tetragonal Ga3BP4 (space group P-4m2, no. 115), (001) biaxial strain, ε = +2.25%; DSH; computed smallest direct gap 1.511 eV
monoclinic WMo2S2Se4 (space group Cm, no. 8); HSE06+D3(BJ); computed smallest direct gap 1.711 eV
Cs3KSe2 (space group P-4m2), on the lattice of Cs3KS2; GGA-PBEsol; computed smallest direct gap 2.002 eV
KAuBr2 (space group P63/mmc); HSE06; computed smallest direct gap 4.427 eV
orthorhombic ordered In0.25Al0.75N (space group Amm2, no. 38), (001) biaxial strain, ε = -1.5%; HSE06; computed smallest direct gap 3.196 eV
trigonal Hf3Zr2S6Se4 (space group P3m1, no. 156), pressure: 1 GPa; HSE06+D3(BJ); computed smallest direct gap 1.370 eV
orthorhombic Ga3AlAs2Sb2 (space group Pmm2, no. 25), keeping the Ga3AlP2Sb2 lattice; GW (G0W0@HSE06); computed smallest direct gap 1.246 eV
monoclinic ScSbO4 (space group P21/c, no. 14); evGW0@r2SCAN; computed smallest direct gap 4.675 eV
hexagonal SbSeBr (space group P63mc, no. 186), keeping the SbSeCl lattice; r2SCANh; computed smallest direct gap 1.260 eV
monoclinic AgPbInS3 (space group Cm, no. 8); HSE06; computed smallest direct gap 2.638 eV
hexagonal YSH (space group P-6m2, no. 187), (11-20) biaxial strain, ε = +0.8%; rMGGAC; computed smallest direct gap 2.727 eV
HfSnGe2O8 (space group Pmmm); GW (G0W0@PBEsol); computed smallest direct gap 3.169 eV